compound & case & theory & remark & harmonic wavenumber [cm-1] \\
\hline
low-cristobalite SiO$_{2}$(101) (single-silanol coverage: 4.9 nm⁻²) & band of the skeletal bend at N bonded to two C and Mo (mixed with the Mo-N stretch of N bonded to two C and Mo; one mode per cell) at the reacting site after the step O-H* + Mo(NtBu)2(NMe2)2 → O-Mo(NtBu)2(NMe2)* + HNMe2, A$_{cell}$ = 1.6 nm² & rev-vdW-DF2 & such values missed their lab check in r2SCAN+rVV10; the product may have lower forms & 326 \\